r2SCAN+rVV10 gives W₂Mo₂SeTe₇ in Pm a shortest bond length from Se to its first coordination sphere of 2.634 Å and a d_max from Se to its first coordination shell of 2.721 Å.

PBE+D3(BJ) gives ordered MoSe₁.₇₅Te₀.₂₅ in Pm a shortest bond length from Se to its first coordination sphere of 2.522 Å and a d_max from Se to its first coordination shell of 2.533 Å.